Calculations on MoO2Cl2 adsorbed on Mo(110) already carrying 14.3 Al adatoms per square nanometre (slab area 1.12 × 10⁻¹⁴ cm² per cell) with RPBE//rev-vdW-DF2 (remark: the same calculation in rev-vdW-DF2 missed its lab check on clean surfaces; it may split as it lands) yield a chemisorption or physisorption energy (negative if bound) of -1.99 eV and a change in adsorption energy relative to the clean surface (positive = weaker binding) of 0.89 eV. Calculations on a nearest-neighbor Ca_{Al}–V_{O} pair in sapphire (Al2O3) (charge +2, spin 1/2, about C1 symmetry, nucleus: Ca with 8 O at 2.10 to 2.79 Å, part of the defect, 2.78 Å from the atom with the most spin) with hybrid DFT (HSE06) (remark: the isotropic part lacks core polarization) yield a smallest principal ⁴³Ca hyperfine interaction constant by absolute value of 1.86 MHz, a ⁴³Ca hyperfine tensor eigenvalue of intermediate absolute value of 2.56 MHz and a principal ⁴³Ca hyperfine coupling largest in magnitude of 2.57 MHz.